DFT results

## aqueous conversion of [Mn(NO3)(H2O)5]⁺ (octahedral, sextet, ligand bound by 1 O) to [Mn(NO3)(H2O)4]⁺ (octahedral, sextet, ligand bound by 2 O), balanced by liquid water; ligand, in any protonation state: nitrate
r2SCAN-D4/SMD//B3LYP-D4 with no outer waters results
remark: not checked against measurements
standard Gibbs free energy change at 25 °C: 0.5 kJ/mol

## aqueous conversion of [RuO(HO2)(O2)(OH)(H2O)] (trigonal bipyramidal, triplet, ligand bound by 2 O, protonated at O) to [RuO(HO2)2(OH)2] (trigonal bipyramidal, singlet, ligand bound by 2 O, protonated at O ×2), balanced by liquid water; ligand, in any protonation state: peroxide
ωB97M-V/SMD//B3LYP-D4 with no outer waters results
remark: not checked against measurements; a ligand is largely a radical, so the oxidation state is only formal
standard Gibbs free energy change at 25 °C: 30.4 kJ/mol